{"formula": "Na2Zn2O3", "sg": "P21/c, No. 14", "xc": "r2SCAN meta-GGA", "b-axis electron effective mass [m0]": 0.27, "[10−1]-direction electron mass [m0]": 0.29, "electron effective mass along a direction 2° from [101] [m0]": 0.31}